Computed values

ordered Hf0.25Zr0.75Mo2 (R3m, #160) / r2SCAN meta-GGA / B_0: 199 GPa
Gd3ScO6 (R-3, #148) / r2SCAN meta-GGA / B_0: 150 GPa